Crystal  Symmetry  Theory  Remark  ΔE_mix vs. Pmm2 In6NPSb4 and Pmm2 Ga6NPSb4 [meV/atom]
InGa5NPSb4  Pmm2  r²SCAN  doubtful: the cell and its end members may not have kept one structure  -37.88